Calculated properties

Task: estimate the r2SCAN+rVV10 result for Ca4BiI5 (C2/m).
Answer: mean Bader basin volume (Ca) 15.1 Å³, mean Bader basin volume (Bi) 53.1 Å³ and mean Bader basin volume (I) 53.2 Å³

Task: estimate the r²SCAN result for Mg3HfRh4 (P4/mmm).
Answer: field gradient Vzz (Hf) 0.58 ×10²¹ V/m², field gradient's asymmetry (Hf) 0.00, quadrupole coupling size (Hf) 47.5 MHz, highest NQR line (Hf) 10.2 MHz, field gradient Vzz (Rh) -3.29 ×10²¹ V/m² and field gradient's asymmetry (Rh) 0.84

Q: What does r2SCAN+U give for Sr2FeGe2O7 (P21212, No. 18)?
A: The nearest neighbours (Ge–O) is 1.72 Å, the nearest neighbours (Fe–O) is 1.98 Å and the nearest neighbours (Sr–O) is 2.57 Å.

Task: estimate the r2SCAN+rVV10 result for C8H8N8O7 (P-1, No. 2).
Answer: distance to the next valence band 0.01 eV

Q: What does r2SCAN+rVV10 give for Ca4P2Te (Fd-3m, No. 227)?
A: The shear modulus is 9.0 GPa, the Young's modulus is 25.1 GPa, the Poisson ratio is 0.39, the density is 2.51 g/cm³, the hydrostatic bulk modulus is 38.9 GPa and the universal anisotropy index is 2.5.

Task: estimate the r²SCAN result for SrIrSi3 (I4mm, No. 107).
Answer: states at Fermi level with spin-orbit coupling 0.36 per eV per atom

Task: estimate the r²SCAN result for ScTi2GaC (P4/mmm, No. 123).
Answer: calculated band gap 0.00 eV

Q: What does r2SCAN+rVV10 give for Sn3Sb4 (R-3m, No. 166)?
A: The calculated band gap is 0.00 eV.